DFT results

With BEEF-vdW, we obtain for monoclinic Na₃Rb₂Br₅(010) in No. 12 (8.9 Å thick layer) (remark: doubtful: it includes the strain energy of another functional's geometry) a surface energy of 0.3 J/m2. Calculations on the (010) surface of BaPtZn3 in Cmc21 (6.0 Å film) with vdW-DF-C09 (remark: doubtful: it includes the strain energy of another functional's geometry) yield a surface energy of 1.1 J/m2. With r²SCAN+SOC, we obtain for the (0001) surface of D019 Co3Pt in P63/mmc (4.1 Å film) a surface energy of 2.1 J/m2. Calculations on rhombohedral Mo₃Ta₄(112̄0) in No. 160 (6.8 Å thick layer) with SevenNet-0 (machine-learned potential) yield a surface energy of 2.5 J/m2. Calculations on hexagonal SnInSc₄C₂(112̄0) in No. 187 (8.3 Å thick layer) with r²SCAN+SOC (remark: doubtful: it includes the strain energy of another functional's geometry) yield a surface energy of 1.6 J/m2. Calculations on the (110) surface of FeCo3Ni2 in C2/m (9.6 Å film) with MEAM (force field) yield a surface energy of 2.1 J/m2. With LDA, we obtain for tetragonal Ga₆Y(101) in No. 125 (4.6 Å thick layer) (remark: doubtful: it includes the strain energy of another functional's geometry) a surface energy of 1.1 J/m2. Calculations on rhombohedral CuRu₃Ta₂Ti₂(112̄0) in No. 160 (10.9 Å thick layer) with vdW-DF2 (remark: doubtful: it includes the strain energy of another functional's geometry) yield a surface energy of 1.6 J/m2. Calculations on orthorhombic Zn₂Pd₈As(001) in No. 71 (19.7 Å thick layer) with HSE06 (remark: doubtful: it includes the strain energy of another functional's geometry) yield a surface energy of 1.3 J/m2. With PBEsol, we obtain for the (10-11) surface of ScVO3 in R-3 (8.5 Å film) a surface energy of 1.8 J/m2. Calculations on orthorhombic V₅Ti(100) in No. 65 (8.6 Å thick layer) with MACE-MPA-0 (machine-learned potential) yield a surface energy of 2.2 J/m2. Calculations on the (11-20) surface of CsPrS2 in R-3m (8.4 Å film) with PBEsol yield a surface energy of 0.6 J/m2. With r2SCAN, we obtain for trigonal Ta₃HfC₂As₂(112̄0) in No. 156 (5.0 Å thick layer) a surface energy of 2.3 J/m2. Calculations on the (001) surface of GdAg2 in I4/mmm (13.9 Å film) with HSE06 (remark: doubtful: it includes the strain energy of another functional's geometry) yield a surface energy of 1.1 J/m2. Calculations on trigonal Ni₂LaMgAs₂(101̄0) in No. 164 (10.7 Å thick layer) with LDA (remark: doubtful: it includes the strain energy of another functional's geometry) yield a surface energy of 1.6 J/m2. Calculations on the (11-20) surface of CaCuSb in P63/mmc (6.6 Å film) with MACE-MPA-0 (machine-learned potential) yield a surface energy of 0.8 J/m2. Calculations on tetragonal PtVNb₆(100) in No. 139 (9.1 Å thick layer) with HSE06 (remark: doubtful: it includes the strain energy of another functional's geometry) yield a surface energy of 2.4 J/m2. Calculations on trigonal Ga₂Pd₂ScLa(101̄0) in No. 164 (7.7 Å thick layer) with r2SCAN yield a surface energy of 1.4 J/m2. Calculations on tetragonal Ni₄PdSc₅(110) in No. 123 (4.5 Å thick layer) with SevenNet-0 (machine-learned potential) yield a surface energy of 1.0 J/m2. With HISS, we obtain for tetragonal Ni₂ScGe₃(001) in No. 139 (11.9 Å thick layer) (remark: doubtful: it includes the strain energy of another functional's geometry) a surface energy of 1.6 J/m2. With PBEsol, we obtain for orthorhombic SnCuBaSb(001) in No. 63 (12.0 Å thick layer) a surface energy of 0.6 J/m2. With PBEsol+U, we obtain for the (10-11) surface of ZnBi2O6 in P-31m (9.7 Å film) (remark: doubtful: it includes the strain energy of another functional's geometry) a surface energy of 0.6 J/m2. With N12, we obtain for monoclinic Al₂InP₃(010) in No. 9 (17.8 Å thick layer) (remark: doubtful: it includes the strain energy of another functional's geometry) a surface energy of 0.8 J/m2. Calculations on orthorhombic Pd₅Fe(010) in No. 65 (5.7 Å thick layer) with PBEsol yield a surface energy of 1.8 J/m2.